## SrAl₄Ga₂ (space group Pmm2, #25)
MACE-MPA-0 (machine-learned potential) results
remark: doubtful: the cell and its end members may not have kept one structure
E_mix (ref. SrGa₆ and SrAl₆, both P4/mmm): -25.36 meV atom⁻¹